Formula & System & Theory & Remark & Result \\
\hline
hydroxylated m-ZrO2(-111) slab with 4.5 bridge-bonded OH per nm² of surface & C atom (in C9H17N2O3Zr; bonded to 3 H and N; one of 3 alike) of the adsorbed product of the step O-Zr(C5H5)(NMe2)2* + O3 → O-Zr(C5H5)(NMe2)(NMeCH2-OOOH)* (earlier: ZrCp(NMe2)3 binds at O-H and loses NMe2 as HNMe2), coverage 0.75 per nm² & r²SCAN+rVV10 & the product may have lower forms & min. C-H bond distance 1.09 Å; longest C–H bond 1.10 Å; bond distance R(C–N) 1.47 Å; height h above the top non-H atom of the adsorbate-free slab 1.5 Å \\
bare (100)-oriented germanium surface with asymmetric dimers in a primitive (2×2) pattern & C atom (bonded to 3 H and C; 2.1 Å above the adsorbate-free surface's top heavy atom; one of 2 alike) of intact adsorbed AlEt3, coverage 0.78 per nm² & r²SCAN+rVV10 & at best metastable, as a reacted form is lower & min. C-H bond distance 1.09 Å; longest C–H bond 1.11 Å; length of the C–C bond 1.53 Å \\
clean amorphous InGaZnO4 surface & C atom (in a molecule with no bond to the surface; bonded to 3 H and Si; C-Si 1.90 Å) of intact adsorbed SiMe4, coverage 0.86 per nm² & r²SCAN+rVV10 & one small patch, and a learned potential made the glass & min. C-H bond distance 1.09 Å; longest C–H bond 1.10 Å; height h above the top non-H atom of the adsorbate-free slab 0.5 Å \\
hydroxylated wurtzite ZnO(0001), with 5.6 bridging OH per nm² & C atom (bonded to 3 H and N; one of 4 alike) of intact adsorbed SiMe2(NMe2)2, coverage 0.92 per nm² & r²SCAN+rVV10 & the slab has an unscreened polarization field; a bond of the surface opens & min. C-H bond distance 1.09 Å; longest C–H bond 1.10 Å; bond distance R(C–N) 1.48 Å; height h above the top non-H atom of the adsorbate-free slab 1.4 Å \\
bare W(110) & C atom (in C5H13O2Si; bonded to 2 H, C and Si) of reacted Si(nPr)(OMe)3 (split into C5H13O2Si (on W) and CH3O (on W)), coverage 0.67 per nm² & r²SCAN+rVV10 & other products may be lower & min. C-H bond distance 1.09 Å; longest C–H bond 1.10 Å; length of the C–C bond 1.53 Å; bond distance R(C–Si) 1.88 Å; height h above the top non-H atom of the adsorbate-free slab 3.9 Å \\
silicon (100) surface in the 2×1 reconstruction with one hydrogen atom bonded to each dimer atom & C atom (in C6H18N3V; bonded to 3 H and N; one of 6 alike) of the adsorbed product of the step Si-H* + V(NMe2)4 → Si-V(NMe2)3* + HNMe2, coverage 0.85 per nm² & r²SCAN+rVV10 & the product may have lower forms & min. C-H bond distance 1.09 Å; longest C–H bond 1.10 Å; bond distance R(C–N) 1.44 Å; height h above the top non-H atom of the adsorbate-free slab 4.3 Å \\
bare Al(111) & C atom (in C2H5; bonded to 3 H and C) of reacted GaEt3 (split into C4H10Ga (on Al) and C2H5 (on Al)), coverage 0.91 per nm² & r²SCAN+rVV10 & other products may be lower & min. C-H bond distance 1.09 Å; longest C–H bond 1.10 Å; length of the C–C bond 1.53 Å; height h above the top non-H atom of the adsorbate-free slab 3.3 Å \\